{"formula": "TiO2 in the rutile structure with La on 2 of the Ti sites and 1 O site left vacant in 8 formula units", "case": "coherent epitaxial (101) film on MoO2, most stable of the arrangements tested, P1 structure, in the ideal rutile frame", "xc": "r2SCAN+rVV10", "remark": "this method missed its lab check; the rutile cell is probably only metastable; the rutile cell is partly reconstructed; for one orientation of the dopants; the film keeps a shear from its dopants' order; r2SCAN+rVV10 missed a lab check of how strain shifts anatase's soft mode; undoped rutile TiO2 comes out much too soft", "soft-mode frequency along b [cm-1]": 105}